First-principles data

When N migration toward the surface in a ferromagnetic Co(0001) slab (nitrogen overlayer of 4.2 atoms/nm² (2 per cell), most loosely bound atom migrating from its most stable interstitial site in the top 2.15 Å to its most stable adsorption site, others left adsorbed) is calculated with r²SCAN+rVV10 + harmonic transition-state theory on rescaled rev-vdW-DF2 geometries and vibrations (remark: not checked against measurements; a lower route may have been missed), the log10 k (k in s⁻¹) at 200 °C is 4.0, the log10 k (k in s⁻¹) at 300 °C is 5.5 and the log10 k (k in s⁻¹) at 400 °C is 6.7.

When outward F diffusion at ScSi(010) (Sc-terminated) (axes c < a < b, 1.7 F atoms/nm², from its most stable site 2.15 to 4.3 Å deep to that up to 2.15 Å deep) is calculated with BEEF-vdW + harmonic transition-state theory on rescaled rev-vdW-DF2 geometries and vibrations (remark: not checked against measurements), the log10 k (k in s⁻¹) at 200 °C is -5.6, the log10 k (k in s⁻¹) at 300 °C is -2.3 and the log10 k (k in s⁻¹) at 400 °C is 0.0.

When the reaction Ge-Se + HCl → Ge-Cl + H-Se of one molecule with one Ge-Se bond in non-crystalline GeSe₂ (site selected as typical, Ge–Se distance 2.36 Å, first shell of 4 Se for the attacked Ge and 2 Ge for the leaving Se, Ge–Se–Ge = 102°) is calculated with transition-state theory on r²SCAN+rVV10 (remark: not checked against measurements; a learned potential made the glass; may be several orders of magnitude too high; no tunnelling or back reaction), the common logarithm of the rate constant in s⁻¹ at T = 25 °C, given a molecule neighboring the bond is 2.6 and the lg r at 25 °C (reaction frequency r per bond in s⁻¹, gas uptake equilibrated at 1 bar) is -12.6.

We ran transition-state theory on r²SCAN+rVV10 on the reaction Se-Se + H2O → Se-OH + H-Se of one molecule with one Se-Se bond in non-crystalline As₂Se₃ (typical single bond, r = 2.36 Å, attacked Se (1 Se, 1 As), leaving Se (1 Se, 1 As, 108° to the bond)) (remark: not checked against measurements; a learned potential made the glass; may be several orders of magnitude too high; the highest of 2 saddles; no tunnelling or back reaction) and found that its common logarithm of the rate constant in s⁻¹ at T = 25 °C, given a molecule neighboring the bond is -29.6 and its lg r at 25 °C (reaction frequency r per bond in s⁻¹, gas uptake equilibrated at 1 bar) is -30.2.

When the reaction Ti-O + H2 → Ti-H + H-O of one molecule with one Ti-O bond in non-crystalline SrTiO₃ (at one 1.84 Å bond picked for a low product, with the attacked Ti bonded to 5 O, and the leaving O to 1 Ti and 4 Sr at angles of 89°, 95°, 105° and 159° to the bond) is calculated with transition-state theory on r²SCAN+rVV10 (remark: not checked against measurements; a learned potential made the glass; other bonds change too; may be several orders of magnitude too high; the search is unsure in glasses with a metal; reducing the cations instead may be far more favourable; includes the molecule's move from another atom, where it may react more easily; the attacked bond doesn't fully break; no tunnelling or back reaction), the common logarithm of the rate constant in s⁻¹ at T = 25 °C, given a molecule neighboring the bond is -1.8.

We ran r²SCAN+rVV10 + harmonic transition-state theory on rescaled rev-vdW-DF2 geometries and vibrations on inward diffusion of N at the Si-terminated IrSi(011) surface (axes b < a < c, the most weakly bound atom of an adsorbed layer of 5.1 N atoms/nm² (4 per cell), with the others left on the surface, from its most stable site on the surface to that up to 2.15 Å deep) (remark: not checked against measurements; the layer reconstructs the surface, and other reconstructions may be lower; metastable, as a structure with two adatoms bonded lies lower; a whole plane shifted sideways, so it may depend on the slab's size; the saddle leads to a state with another adatom moved) and found that its log10 k (k in s⁻¹) at 200 °C is -15.2, its log10 k (k in s⁻¹) at 300 °C is -10.3 and its log10 k (k in s⁻¹) at 400 °C is -6.8.

We ran transition-state theory on r²SCAN+rVV10 on the reaction Si-O + NH3 → Si-NH2 + H-O of one molecule with one Si-O bond in non-crystalline La₂Si₂O₇ (attack on Si with 4 O ligands, at one bond of length 1.62 Å selected for a low TS, leaving O attached to 1 Si and 2 La at 85° and 125° relative to the bond) (remark: not checked against measurements; a learned potential made the glass; other bonds change too; may be several orders of magnitude too high; the search is unsure in glasses with a metal; the highest of 3 saddles; includes the molecule's move from another atom, where it may react more easily; a higher saddle may lie on the way; no tunnelling or back reaction) and found that its common logarithm of the rate constant in s⁻¹ at T = 25 °C, given a molecule neighboring the bond is -12.5.

We ran rev-vdW-DF2 + harmonic transition-state theory on inward diffusion of O at the Ru(10-11) surface (1.5 O atoms/nm², from its most stable site on the surface to that up to 2.15 Å deep) (remark: this method missed its lab check) and found that its log10 k (k in s⁻¹) at 200 °C is -21.2, its log10 k (k in s⁻¹) at 300 °C is -15.2 and its log10 k (k in s⁻¹) at 400 °C is -11.0.

When the reaction Hf-N + H2 → Hf-H + H-N of one molecule with one Hf-N bond in non-crystalline Hf₂Si₂O₅N₂ (single typical site: bond length 2.41 Å, Hf under attack with 5 O and 3 N neighbors, departing N with 2 Si and 2 Hf neighbors and angles to the bond of 90°, 97° and 129°) is calculated with transition-state theory on r²SCAN+rVV10 (remark: not checked against measurements; a learned potential made the glass; other bonds change too; the search is unsure in glasses with a metal; rough, as the saddle's unstable mode wasn't resolved; the attacked bond doesn't fully break; the product is barely a minimum; no tunnelling or back reaction), the common logarithm of the rate constant in s⁻¹ at T = 400 °C, given a molecule neighboring the bond is -2.2, the lg r at 400 °C (reaction frequency r per bond in s⁻¹, gas uptake equilibrated at 1 bar) is -12.6, the common logarithm of the rate constant in s⁻¹ at T = 900 °C, given a molecule neighboring the bond is 3.8 and the lg r at 900 °C (reaction frequency r per bond in s⁻¹, gas uptake equilibrated at 1 bar) is -4.8.

When subsurface H migration toward the (100) surface of Mo (from the preferred subsurface site in the top 2.15 Å to the preferred adsorption site, at 1.3 H atoms per nm², without tunneling) is calculated with r²SCAN+rVV10 + harmonic transition-state theory on rescaled rev-vdW-DF2 geometries and vibrations (remark: the same calculation in rev-vdW-DF2 missed its lab check; rough, as the saddle is mainly a motion of other atoms), the log10 k (k in s⁻¹) at 200 °C is 12.0, the log10 k (k in s⁻¹) at 300 °C is 12.2 and the log10 k (k in s⁻¹) at 400 °C is 12.4.

When subsurface N migration toward the (0001) surface of Ti (N areal density 1.9 nm⁻², from the energetically preferred site 2.15–4.3 Å below the surface to that in the top 2.15 Å) is calculated with r²SCAN+rVV10 + harmonic transition-state theory on rescaled rev-vdW-DF2 geometries and vibrations (remark: the same calculation in rev-vdW-DF2 missed its lab check; magnetic, but relaxed without spin), the log10 k (k in s⁻¹) at 200 °C is -11.9, the log10 k (k in s⁻¹) at 300 °C is -7.5 and the log10 k (k in s⁻¹) at 400 °C is -4.4.

We ran r²SCAN+rVV10 + harmonic transition-state theory on rescaled rev-vdW-DF2 geometries and vibrations on P out-diffusion at the Si-terminated tetragonal MoSi₂(112) surface (areal density 1.2 P atoms/nm², from the strongest binding site no more than 2.15 Å below the surface to the strongest one on it) (remark: not checked against measurements; a host atom moved far off its site; metastable, as a structure with a displaced host atom lies over 1 eV lower; the saddle leads to a state with a displaced host atom) and found that its log10 k (k in s⁻¹) at 200 °C is 12.3, its log10 k (k in s⁻¹) at 300 °C is 12.4 and its log10 k (k in s⁻¹) at 400 °C is 12.5.

We ran rev-vdW-DF2 + harmonic transition-state theory on outward diffusion of B at the Si/Ti-terminated Ti5Si3(0001) surface (2.1 B atoms/nm², from its most stable site up to 2.15 Å deep to that on the surface) (remark: not checked against measurements) and found that its log10 k (k in s⁻¹) at 200 °C is -13.3, its log10 k (k in s⁻¹) at 300 °C is -8.7 and its log10 k (k in s⁻¹) at 400 °C is -5.5.

When outward diffusion of O at the Al-terminated γ-TiAl(110) surface (indices of the four-atom cell, the most weakly bound atom of an adsorbed layer of 10.2 O atoms/nm² (7 per cell), with the others left on the surface, from its most stable site 2.15 to 5 Å deep to that up to 2.15 Å deep) is calculated with RPBE + harmonic transition-state theory on rescaled rev-vdW-DF2 geometries and vibrations (remark: not checked against measurements), the log10 k (k in s⁻¹) at 200 °C is 2.9, the log10 k (k in s⁻¹) at 300 °C is 4.7 and the log10 k (k in s⁻¹) at 400 °C is 5.9.

When the reaction Si-N + CH3OH → Si-OCH3 + H-N of one molecule with one Si-N bond in amorphous SiOCN containing 11 atomic percent hydrogen (modeled as Si₄₀O₄₀N₁₈C₁₀H₁₄) (single representative site, bond length 1.78 Å, nearest neighbors 1 O, 2 N and 1 C for the attacked Si and 3 Si for the leaving N, Si–N–Si angles of 109° and 126° with the breaking bond) is calculated with transition-state theory on r²SCAN+rVV10 (remark: not checked against measurements; the glass is a bond-switching model; may be several orders of magnitude too high; the attacked bond doesn't fully break; a higher saddle may lie on the way; no tunnelling or back reaction), the common logarithm of the rate constant in s⁻¹ at T = 25 °C, given a molecule neighboring the bond is -25.5 and the lg r at 25 °C (reaction frequency r per bond in s⁻¹, gas uptake equilibrated at 1 bar) is -32.1.

We ran rev-vdW-DF2 + harmonic transition-state theory on H out-diffusion at the Si-terminated C49-TiSi₂(021) surface (axes a < c < b, the most weakly bound atom of an adsorbed layer of 9.8 H atoms/nm² (8 per cell), with the others left on the surface, from its most stable site 2.37 to 4.73 Å deep to that up to 2.37 Å deep, no tunneling) (remark: not checked against measurements; the real surface would probably be partly covered by its own adatoms; metastable, as a structure with another adatom moved lies lower; a lower minimum on the inner side makes the barrier from there higher; the saddle leads to a state with another adatom moved) and found that its log10 k (k in s⁻¹) at 200 °C is 12.9, its log10 k (k in s⁻¹) at 300 °C is 13.0 and its log10 k (k in s⁻¹) at 400 °C is 13.0.

When O penetration into Cu(111) (O coverage 5.9 nm⁻² (3 per cell), least strongly bound atom, lowest-energy subsurface site at depth ≤ 2.15 Å → lowest-energy site at depth 2.15–4.3 Å, others stay on the surface) is calculated with r²SCAN+rVV10 + harmonic transition-state theory on rescaled rev-vdW-DF2 geometries and vibrations (remark: not checked against measurements; a host atom moved far off its site; the saddle leads to a state with another adatom moved), the log10 k (k in s⁻¹) at 200 °C is -1.8, the log10 k (k in s⁻¹) at 300 °C is 0.6 and the log10 k (k in s⁻¹) at 400 °C is 2.4.

We ran transition-state theory on r²SCAN+rVV10 on the reaction Si-CH3 + H2S → Si-SH + CH4 of one molecule with one Si-CH3 bond in organosilicate glass (SiCOH) with one methyl group to each Si (modelled as Si22C22O33H66) (at one 1.84 Å bond picked for a low transition state, with the attacked Si bonded to 3 O and 1 C, and the leaving C to 3 H and 1 Si at angles of 111°, 111° and 112° to the bond) (remark: not checked against measurements; the glass is a bond-switching model; may be several orders of magnitude too high; no tunnelling or back reaction) and found that its common logarithm of the rate constant in s⁻¹ at T = 25 °C, given a molecule neighboring the bond is -26.8 and its lg r at 25 °C (reaction frequency r per bond in s⁻¹, gas uptake equilibrated at 1 bar) is -27.2.

When the reaction P-O + HBr → P-Br + H-O of one molecule with one P-O bond in phosphosilicate glass with one P to eight Si (modelled as Si32P4O74) (at one 1.55 Å bond picked as typical, with the attacked P bonded to 4 O, and the leaving O to 1 P and 1 Si at an angle of 152° to the bond) is calculated with transition-state theory on r²SCAN+rVV10 (remark: not checked against measurements; the glass is a bond-switching model; may be several orders of magnitude too high; rough, as the saddle's unstable mode wasn't resolved; no tunnelling or back reaction), the common logarithm of the rate constant in s⁻¹ at T = 25 °C, given a molecule neighboring the bond is -29.6 and the lg r at 25 °C (reaction frequency r per bond in s⁻¹, gas uptake equilibrated at 1 bar) is -36.3.

We ran rev-vdW-DF2 + harmonic transition-state theory on migration of atomic sulfur out toward the stepped (211) face of rhodium (areal density 1.4 S atoms/nm², from the strongest binding site no more than 2.15 Å below the surface to the strongest one on it) (remark: not checked against measurements; a host atom moved far off its site; rough, as the saddle is mainly a motion of other atoms; the saddle leads to a state with a displaced host atom) and found that its log10 k (k in s⁻¹) at 200 °C is 10.6, its log10 k (k in s⁻¹) at 300 °C is 11.0 and its log10 k (k in s⁻¹) at 400 °C is 11.3.

When inward diffusive transport of B at the mixed Al–Ru termination of RuAl(110) (B coverage 1.3 atoms/nm², from the most stable surface site to the most stable subsurface site up to 2.15 Å deep) is calculated with BEEF-vdW + harmonic transition-state theory on rescaled rev-vdW-DF2 geometries and vibrations (remark: not checked against measurements), the log10 k (k in s⁻¹) at 200 °C is 4.2, the log10 k (k in s⁻¹) at 300 °C is 5.7 and the log10 k (k in s⁻¹) at 400 °C is 6.7.

When the reaction S-S + H2O → S-OH + H-S of one molecule with one S-S bond in non-crystalline GeS₂ (typical single bond, r = 2.06 Å, attacked S (1 S, 1 Ge), leaving S (1 S, 1 Ge, 102° to the bond)) is calculated with transition-state theory on r²SCAN+rVV10 (remark: not checked against measurements; a learned potential made the glass; may be several orders of magnitude too high; the highest of 2 saddles; no tunnelling or back reaction), the common logarithm of the rate constant in s⁻¹ at T = 25 °C, given a molecule neighboring the bond is -36.0 and the lg r at 25 °C (reaction frequency r per bond in s⁻¹, gas uptake equilibrated at 1 bar) is -38.3.

When P diffusion toward the bulk at the Si-terminated PtSi(011) surface (axis setting b < a < c, 1.3 P atoms nm⁻², from the most stable adsorption site to that in the 0–2.37 Å depth window) is calculated with rev-vdW-DF2 + harmonic transition-state theory (remark: not checked against measurements; the saddle leads to a state with a displaced host atom), the log10 k (k in s⁻¹) at 200 °C is -16.5, the log10 k (k in s⁻¹) at 300 °C is -11.4 and the log10 k (k in s⁻¹) at 400 °C is -7.9.

We ran rev-vdW-DF2 + harmonic transition-state theory on outward hopping of O atoms at the RhAl(110) surface with Al/Rh termination (O areal density 1.3 nm⁻², from the energetically preferred site 2.15–4.3 Å below the surface to that in the top 2.15 Å) (remark: not checked against measurements) and found that its log10 k (k in s⁻¹) at 200 °C is 10.4, its log10 k (k in s⁻¹) at 300 °C is 10.9 and its log10 k (k in s⁻¹) at 400 °C is 11.2.

We ran BEEF-vdW + harmonic transition-state theory on rescaled rev-vdW-DF2 geometries and vibrations on N diffusion toward the bulk at the Al-terminated Al₃Ti(110) surface (1.4 N nm⁻², initial state: lowest-energy site ≤ 2.15 Å deep, final state: lowest-energy site 2.15–5 Å deep) (remark: not checked against measurements) and found that its log10 k (k in s⁻¹) at 200 °C is -3.3, its log10 k (k in s⁻¹) at 300 °C is -0.5 and its log10 k (k in s⁻¹) at 400 °C is 1.5.

When F diffusion toward the bulk at the Si-terminated ZrSi₂(021) surface (axes c < a < b, weakest-bound atom of a 4.9 F atoms/nm² adlayer (3 per cell), others kept on the surface, from its most stable surface site to its most stable site within 2.58 Å below the surface) is calculated with RPBE + harmonic transition-state theory on rescaled rev-vdW-DF2 geometries and vibrations (remark: not checked against measurements; the saddle leads to a state with another adatom moved), the log10 k (k in s⁻¹) at 200 °C is -27.9, the log10 k (k in s⁻¹) at 300 °C is -20.9 and the log10 k (k in s⁻¹) at 400 °C is -16.0.

When the reaction Si-C + HCl → Si-Cl + H-C of one molecule with one Si-C bond in a-SiC:H with 42 at.% H (modeled as Si₄₀C₄₄H₆₀) (single Si–C bond (1.88 Å) chosen for a low TS energy, attacked Si with 3 C and 1 Si neighbours, leaving C with 2 H and 2 Si neighbours at angles of 111°, 111° and 112° to the bond) is calculated with transition-state theory on r²SCAN+rVV10 (remark: not checked against measurements; the glass is a bond-switching model; may be several orders of magnitude too high; no tunnelling or back reaction), the common logarithm of the rate constant in s⁻¹ at T = 25 °C, given a molecule neighboring the bond is -4.4 and the lg r at 25 °C (reaction frequency r per bond in s⁻¹, gas uptake equilibrated at 1 bar) is -6.2.

When outward diffusion of hydrogen at the ε-TaN(101̄1) surface with N termination (H adlayer at 9.5 atoms nm⁻², 8 per cell, its weakest-bound atom from the most stable site 2.15–4.3 Å deep to the most stable site no deeper than 2.15 Å, other adatoms left on the surface, no tunneling) is calculated with RPBE + harmonic transition-state theory on rescaled rev-vdW-DF2 geometries and vibrations (remark: not checked against measurements), the log10 k (k in s⁻¹) at 200 °C is -8.4, the log10 k (k in s⁻¹) at 300 °C is -4.6 and the log10 k (k in s⁻¹) at 400 °C is -1.9.

When migration of atomic boron out toward the stepped (211) face of iridium (areal density 1.4 B atoms/nm², from the strongest binding site no more than 2.15 Å below the surface to the strongest one on it) is calculated with rev-vdW-DF2 + harmonic transition-state theory (remark: not checked against measurements; the saddle leads to a state with a displaced host atom), the log10 k (k in s⁻¹) at 200 °C is 6.4, the log10 k (k in s⁻¹) at 300 °C is 7.6 and the log10 k (k in s⁻¹) at 400 °C is 8.4.

When N penetration into W(110) (10.5 nitrogen adatoms per square nanometer (6 per cell), all left on the surface but the most weakly bound, which moves from its best surface site to its best buried site no deeper than 2.15 Å) is calculated with RPBE + harmonic transition-state theory on rescaled rev-vdW-DF2 geometries and vibrations (remark: not checked against measurements; the saddle leads to a state with another adatom moved), the log10 k (k in s⁻¹) at 200 °C is -7.6, the log10 k (k in s⁻¹) at 300 °C is -4.0 and the log10 k (k in s⁻¹) at 400 °C is -1.5.

We ran rev-vdW-DF2 + harmonic transition-state theory on inward diffusive transport of N at the mixed Si–Ti termination of TiSi(210) (axes b < c < a, the most weakly bound atom of an adsorbed layer of 5.1 N atoms/nm² (5 per cell), with the others left on the surface, from its most stable site up to 2.15 Å deep to that 2.15 to 4.3 Å deep) (remark: not checked against measurements) and found that its log10 k (k in s⁻¹) at 200 °C is -5.9, its log10 k (k in s⁻¹) at 300 °C is -2.6 and its log10 k (k in s⁻¹) at 400 °C is -0.3.

When the reaction Si-H + HBr → Si-Br + H2 of one molecule with one Si-H bond in hydrogenated a-SiCN containing 21 atom % H (Si₄₆N₃₂C₂₆H₂₈ supercell) (at one 1.49 Å bond picked for a low transition state, with the attacked Si bonded to H at 1.49, N at 1.81, C at 1.94 and C at 2.13 Å, and the leaving H to 1 Si) is calculated with transition-state theory on r²SCAN+rVV10 (remark: not checked against measurements; the glass is a bond-switching model; this glass's gap and easiest reactions may be those of defects; the highest of 2 saddles; no tunnelling or back reaction), the common logarithm of the rate constant in s⁻¹ at T = 400 °C, given a molecule neighboring the bond is 8.9, the lg r at 400 °C (reaction frequency r per bond in s⁻¹, gas uptake equilibrated at 1 bar) is 5.3, the common logarithm of the rate constant in s⁻¹ at T = 900 °C, given a molecule neighboring the bond is 10.8 and the lg r at 900 °C (reaction frequency r per bond in s⁻¹, gas uptake equilibrated at 1 bar) is 5.8.